Calculated properties

compound & space group & system & method & remark & formation energy E$_{f}$ [eV] \\
\hline
BaMnAs$_{2}$O$_{8}$ & C2/m & neutral oxygen monovacancy (V$_{O}$) (site 1 of 3), 36-atom cell, chemical potentials of the pure elements & r²SCAN & not the ground state & 2.23 \\
Pd$_{13}$Tl$_{9}$ & P$\bar{3}$m1 & neutral palladium monovacancy (V$_{Pd}$) (site 3 of 4), 44-site supercell, μ_Tl at the Tl-rich limit & PBEsol & - & 0.63 \\
ThCo$_{9}$Si$_{2}$ & I4$_{1}$/amd & neutral cobalt monovacancy (V$_{Co}$) (10-fold site), 24-atom cell, chemical potentials of the pure elements & PET-OMat-S (machine-learned potential) & - & 1.47 \\
LaYAgZn & P4mm & neutral silver self-interstitial (Ag$_{i}$), 32-atom cell, chemical potentials of the pure elements & r²SCAN & - & 1.34 \\
Ba$_{5}$Sb$_{3}$ & P6$_{3}$/mcm & neutral barium monovacancy (V$_{Ba}$) (14-fold site), 32-site supercell, μ_Sb at the Sb-rich limit & MS0 & doubtful: it includes the strain energy of another functional's geometry & -0.94 \\
RuPd$_{7}$ & Fm$\bar{3}$m & neutral interstitial oxygen atom (O$_{i}$), 32-site supercell, μ_Ru at the Ru-rich limit & vdW-DF-C09 & doubtful: it includes the strain energy of another functional's geometry & -0.22 \\
ScPt$_{6}$Al & P4/mmm & neutral interstitial boron atom (B$_{i}$), 32-atom cell, chemical potentials of the pure elements & HSE06 & doubtful: it includes the strain energy of another functional's geometry & -0.67 \\
Mg3Y3CuZnGa & P3 & neutral Y interstitial, 27-atom cell, from the pure elements & PBEsol & - & 3.03 \\
Ca$_{2}$MgAg$_{3}$Al$_{4}$ & P$\bar{4}$m2 & neutral silver monovacancy (V$_{Ag}$) (5-fold site), 30-atom cell, chemical potentials of the pure elements & r²SCAN & doubtful: it includes the strain energy of another functional's geometry & 1.32 \\
CaCu$_{3}$S$_{3}$ & R$\bar{3}$ & neutral copper-on-sulfur antisite (Cu$_{S}$), 28-atom cell, chemical potentials of the pure elements & PBEsol & - & 2.89 \\
SnGeSeTe & R3m & neutral Te-on-Sn antisite, 28-atom cell, from the pure elements & PBEsol & doubtful & 1.65 \\
Fe$_{2}$CoPtB$_{2}$ & Fmm2 & neutral boron monovacancy (V$_{B}$), 36-atom cell, chemical potentials of the pure elements & PET-OMat-S (machine-learned potential) & - & 0.54 \\
Zr$_{2}$PdCu$_{3}$In$_{2}$ & P$\bar{4}$m2 & neutral zirconium-on-indium antisite (Zr$_{In}$), 32-atom cell, chemical potentials of the pure elements & N12 & doubtful: it includes the strain energy of another functional's geometry & 1.35 \\
InGa6Sb7 & P1 & neutral Sb interstitial, 28-atom cell, from the pure elements & PBEsol & doubtful & 2.65 \\
In$_{4}$AlAs$_{4}$Sb & I$\bar{4}$m2 & neutral indium-on-arsenic antisite (In$_{As}$) (next to 4 In), 30-atom cell, chemical potentials of the pure elements & r²SCAN & - & 2.37 \\
Sc$_{6}$MnAs$_{2}$ & P$\bar{6}$2m & neutral interstitial oxygen atom (O$_{i}$), 27-atom cell, chemical potentials of the pure elements & HSE06 & doubtful: it includes the strain energy of another functional's geometry & -5.11 \\
Ba2Au5Ag5 & Pmmm & neutral Ag vacancy (next to 3 Ag and 5 Au), 24-atom cell, from the pure elements & MACE-MPA-0 (machine-learned potential) & - & 0.65 \\
orthorhombic S1 Se1 Te2 Zn4 & Pmm2 & neutral Te_{Zn} (next to 2 Se and 2 Te), 32-atom supercell, referenced to the pure elements & LDA & doubtful: it includes the strain energy of another functional's geometry & 2.73 \\
ordered Sr$_{1.25}$Ca$_{0.75}$Si & Pm & neutral silicon monovacancy (V$_{Si}$) (site 1 of 4), 24-atom cell, chemical potentials of the pure elements & MACE-MPA-0+D3(BJ) (machine-learned potential) & - & 2.27 \\
YGaAl2 & P4/mmm & neutral Ga vacancy, 32-atom cell, from the pure elements & BEEF-vdW & doubtful: it includes the strain energy of another functional's geometry & 1.56 \\
ScAsO3 & R3m & neutral Ne interstitial, 35-atom cell, from the pure elements & HSE06 & doubtful: it includes the strain energy of another functional's geometry & 0.92 \\
Y$_{3}$Pt$_{2}$Au$_{3}$ & P31m & neutral gold self-interstitial (Au$_{i}$), 24-atom cell, chemical potentials of the pure elements & r2SCAN+SOC & doubtful: it includes the strain energy of another functional's geometry & -0.09 \\
Zn$_{2}$Cr$_{3}$AlSe$_{8}$ & R$\bar{3}$m & neutral zinc-on-chromium antisite (Zn$_{Cr}$), 28-atom cell, chemical potentials of the pure elements & HSE06 & doubtful: it includes the strain energy of another functional's geometry & 2.06 \\
TiRu$_{3}$Al$_{2}$ & P4/mmm & neutral aluminum-on-titanium antisite (Al$_{Ti}$), 24-atom cell, chemical potentials of the pure elements & r²SCAN & - & 0.24 \\
Sr$_{2}$Zn$_{3}$Ga$_{4}$Si & P$\bar{4}$m2 & neutral zinc monovacancy (V$_{Zn}$) (5-fold site), 30-atom cell, chemical potentials of the pure elements & r²SCAN & - & 1.17 \\
Ca$_{6}$AgGa$_{5}$ & Cmmm & neutral calcium self-interstitial (Ca$_{i}$), 36-atom cell, chemical potentials of the pure elements & HSE06 & doubtful: it includes the strain energy of another functional's geometry & 2.35 \\
La$_{4}$Ir$_{3}$Cu & Pmm2 & neutral iridium monovacancy (V$_{Ir}$) (site 3 of 3), 32-atom cell, chemical potentials of the pure elements & optB88-vdW & doubtful: it includes the strain energy of another functional's geometry & 1.36 \\
tetragonal CsZn4P2As & No. 123 & neutral point defect V_P, 32-atom supercell, referenced to the pure elements & PBEsol & doubtful & 1.99 \\
ordered Sn$_{0.5}$Ge$_{0.5}$Te & C2 & neutral germanium monovacancy (V$_{Ge}$) (site 2 of 3), 36-atom cell, chemical potentials of the pure elements & optB86b-vdW & doubtful: it includes the strain energy of another functional's geometry & 0.61 \\
BiSBr & P2$_{1}$/m & neutral bismuth monovacancy (V$_{Bi}$), 24-atom cell, chemical potentials of the pure elements & HSE06+D3(BJ) & doubtful: it includes the strain energy of another functional's geometry & 3.43 \\
ScIn$_{4}$GaN$_{6}$ & Cm & neutral scandium-on-indium antisite (Sc$_{In}$) (site 3 of 4), 36-atom cell, chemical potentials of the pure elements & PBEsol & - & -3.50 \\
YCu$_{3}$P$_{2}$ & P$\bar{1}$ & neutral yttrium monovacancy (V$_{Y}$), 24-atom cell, chemical potentials of the pure elements & PBEsol & - & 3.28 \\